Simulation summary

Formula; Symmetry; Theory; Absorption of a small sphere in water (400 to 700 nm) [μm²/μm³]; Absorption of a small sphere in water (700 to 1350 nm) [μm²/μm³]
Zn₃ZrMg; No. 63; DFT (r2SCAN); 14; 4.4
RhTi₆As₂; No. 189; DFT (r2SCAN); 14; 3.9